According to r2SCAN on r2SCAN+rVV10 geometries, a Pca2_1 ZrO₂ (100) slab in vacuum (6 cation layers) (polar axis along c, 1×2 supercell, clean surfaces, 1 Mg substituting for Zr in the outermost cation layer, 1 O vacancy, both per 51 Å² supercell) (remark: not checked against measurements; the doped film is only metastable) has a Mg solution energy with rocksalt MgO as source and monoclinic ZrO₂ as sink of 0.323 eV per Mg and a doping-induced change in the vacuum level difference (dopant-side surface minus opposite surface) of -0.01 eV.